Computed values

At the r2SCAN meta-GGA level, Ru2SiP (Pmc21) shows a ΔEf of -0.6 eV/atom.
According to r2SCAN meta-GGA, intermetallic LuScIrZn (P4/nmm) has a ΔEf of -0.8 eV/atom.
At the r²SCAN+U level, Sr3MnTiO7 (strontium manganese titanium oxide) (I4mm) shows a ΔEf of -3.0 eV/atom.
At the r2SCAN meta-GGA level, Ni6AuZnN2 (nickel gold zinc nitride) (Fm-3m) shows a ΔEf of -0.1 eV/atom.